Simulation summary

1. BiGa2MgNi2 (No. 164): DFT-r2SCAN elastic shear modulus 17 GPa, E-modulus 46 GPa
2. Be2N2Sr (No. 140), spin polarization neglected: DFT-r2SCAN elastic shear modulus 75 GPa, E-modulus 184 GPa
3. KBS2 (C2/c): r2SCAN+rVV10 elastic shear modulus 15 GPa, E-modulus 37 GPa
4. CrIr3 (P63/mmc), no spin: DFT-r2SCAN elastic shear modulus 196 GPa, E-modulus 499 GPa
5. Br2LiRb (No. 63): r2SCAN+rVV10 elastic shear modulus 8 GPa, E-modulus 21 GPa
6. GdLiSe2 (No. 166): DFT-r2SCAN elastic shear modulus 25 GPa, E-modulus 63 GPa
7. VMoO5 (P4/n): r2SCAN+U elastic shear modulus 29.4 GPa, E-modulus 65 GPa
8. O4SbTl (No. 65): r2SCAN+rVV10 elastic shear modulus 45 GPa, E-modulus 122 GPa
9. YNi3B2 (P6/mmm): DFT-r2SCAN elastic shear modulus 96 GPa, E-modulus 249 GPa
10. La3N6Nb2 (No. 139): DFT-r2SCAN elastic shear modulus 83.2 GPa, E-modulus 214 GPa
11. Al4BaCoSi2 (No. 123): DFT-r2SCAN elastic shear modulus 59 GPa, E-modulus 146 GPa
12. MoO3 (No. 11), spin polarization neglected: r2SCAN+rVV10 elastic shear modulus 34.5 GPa, E-modulus 82.6 GPa